[r²SCAN] Cs2MgCl4 (I4/mmm), (001) surface, 8.4 Å film: surface formation energy = 0.08 J/m^2